| crystal | symmetry | method | ion-clamped dielectric constant (r²SCAN) |
|---|---|---|---|
| beta-NaFeO2-type SnMgN2 | - | r2SCAN meta-GGA | 5.51 |
| orthorhombic AuRb3Ge4 | Pmmn, No. 59 | r2SCAN meta-GGA | 8.09 |
| usovite (Al2MgCaBa2F14) | - | r2SCAN meta-GGA | 2.19 |
| tetragonal SnSrLi2Se4 | I-42m, No. 121 | r2SCAN meta-GGA | 5.39 |
| orthorhombic Al2GaN3 | Cmc21, No. 36 | r2SCAN meta-GGA | 4.57 |
| BaAl2O4 | P6322 | r2SCAN meta-GGA | 2.86 |
| tetragonal SnGa2MgN4 | I-42m, No. 121 | r2SCAN meta-GGA | 5.74 |
| rhombohedral ScRbTe2 | R-3m, No. 166 | r2SCAN meta-GGA | 6.98 |
| monoclinic InBiS3 | P21/m, No. 11 | r2SCAN meta-GGA | 9.22 |
| tetragonal SnBeCu2Se4 | I-4, No. 82 | r2SCAN meta-GGA | 11.06 |
| trigonal ZnAgLaAs2 | P3m1, No. 156 | r2SCAN meta-GGA | 16.54 |
| AgAl3As2Se2 | P-4m2 | r2SCAN meta-GGA | 7.05 |